First-principles data

Formula; Symmetry; Theory; Result
La₁₁Ni₄In₉; Cmmm, orthorhombic; r²SCAN; "mean net atomic charge of La from Bader analysis 1.21 e; mean net atomic charge of Ni from Bader analysis -1.11 e; mean net atomic charge of In from Bader analysis -0.98 e"
RhPdSn₆; C2/m, monoclinic; r²SCAN; "average Bader volume per Rh atom 20.4 Å³; average Bader volume per Pd atom 20.3 Å³; average Bader volume per Sn atom 25.2 Å³"